Q: What does r2SCAN give for a neutral Si vacancy (next to 1 Si and 3 Sn) in Si4Ge3Sn in P3m1 (32-atom cell)?
A: The calculated electronic gap between occupied and empty levels is 0.000 eV.

Q: What does RPBE give for As_{Sb}[0] in InAlAsSb in R3m, #160 (simulation box of 28 atoms)?
A: The calculated electronic gap between occupied and empty levels is 0.067 eV.

Q: What does r2SCAN+rVV10 give for Pb_{In} in β-InSe (6.25% Pb-doped) (remark: doubtful: the moment doesn't fit the electron count, so bands are partly filled on this k-mesh)?
A: The calculated electronic gap between occupied and empty levels is 0.000 eV.

Q: What does PBEsol give for Vac_{Ge}[0] (site 1 of 2) in GeSi4 in R3m, #160 (simulation box of 30 atoms)?
A: The calculated electronic gap between occupied and empty levels is 0.000 eV.

Q: What does PBEsol+D3(BJ) give for Si_{As} (next to 3 Ga and 1 In) in InGa2As3 in Imm2, #44 (1/15 substitution)?
A: The calculated electronic gap between occupied and empty levels is 0.000 eV.

Q: What does r2SCAN+D3(BJ) give for In7Sb7S7P2Te12 in P1, #1 (intermediate defect pair)?
A: The calculated electronic gap between occupied and empty levels is 0.000 eV.

Task: estimate the LDA result for Ge_{Al} in In3AlNP3 in Amm2, #38 (16.7% Ge-doped).
Answer: calculated electronic gap between occupied and empty levels 0.000 eV

Q: What does PBE+D3(BJ) give for Sn_{Ga} (site 2 of 6) in In2Ga6TeSe7 in P3m1, #156 (16.7% Sn-doped)?
A: The calculated electronic gap between occupied and empty levels is 0.000 eV.

Q: What does PBE give for Bi substituting for Te (3-fold site) in a sheet of GeSb2Se2Te2 (1 in 8) (remark: doubtful: the moment doesn't fit the electron count, so bands are partly filled on this k-mesh)?
A: The calculated electronic gap between occupied and empty levels is 0.000 eV.

Task: estimate the PBE result for a neutral Pd vacancy (site 2 of 3) in vysotskite (PdS) in P42/m (32-atom cell).
Answer: calculated electronic gap between occupied and empty levels 0.000 eV

Q: What does PBEsol give for B2NP in R3m, #160?
A: The calculated electronic gap between occupied and empty levels is 0.019 eV.

Task: estimate the PBEsol result for anti-ReO3 Cu3N.
Answer: calculated electronic gap between occupied and empty levels 0.048 eV

Task: estimate the HSE06 result for Ge_{P} in WZ InP (5.56% Ge-doped) (remark: doubtful: the step to a band edge, which was taken from another method's bands, may not hold here).
Answer: calculated electronic gap between occupied and empty levels 0.000 eV

Q: What does LDA give for Hf substituting for In in InGa2AsSb2 in I-4m2 (1 in 5)?
A: The calculated electronic gap between occupied and empty levels is 0.000 eV.

Task: estimate the HSE03 result for laitakarite (Bi4Se3) in R-3m.
Answer: calculated electronic gap between occupied and empty levels 0.080 eV

Task: estimate the rev-vdW-DF2 result for Ge_{Sb} (site 2 of 2) in Sb4Se3Te3 in C2/m, #12 (12.5% Ge-doped).
Answer: calculated electronic gap between occupied and empty levels 0.000 eV

Q: What does PBEsol give for As_{S} in Pb3S2Se in P-3m1, #164 (1/8 substitution)?
A: The calculated electronic gap between occupied and empty levels is 0.000 eV.

Task: estimate the PBEsol result for Zn_{Cu} (site 2 of 2) in Cu4In3AlO8 in P2/m, #10 (25% Zn-doped).
Answer: calculated electronic gap between occupied and empty levels 0.000 eV

Task: estimate the PBE result for RuSbAs in Pmn2_1, #31 (ε_biaxial = -1%, strain plane (010) in the ordered-cell basis).
Answer: calculated electronic gap between occupied and empty levels 0.108 eV

Q: What does RPBE give for Sn5SiGe6 in P3m1, #156?
A: The calculated electronic gap between occupied and empty levels is 0.000 eV.

Task: estimate the PBEsol+D3(BJ) result for P_{O} (site 3 of 3) in brownmillerite Sr2In2O5 in Ima2, #46 (10% P-doped).
Answer: calculated electronic gap between occupied and empty levels 0.023 eV

Q: What does PBE give for As_{Ge} (site 7 of 8) in Ge2Si in Pm, #6 (1/16 substitution)?
A: The calculated electronic gap between occupied and empty levels is 0.000 eV and the calculated max. energy gap near EF is 0.318 eV.

Task: estimate the HSE06 result for P_{C} in a sheet of C (1/32 substitution).
Answer: calculated electronic gap between occupied and empty levels 1.083 eV, net spin magnetic moment per cell 1 μB and largest local magnetic moment (spin contribution) 0.107 μB

Q: What does PBE+rVV10L give for P_{S} (next to 3 W) in WMoS2Te2 in P3m1, #156 (25% P-doped)?
A: The calculated electronic gap between occupied and empty levels is 0.000 eV.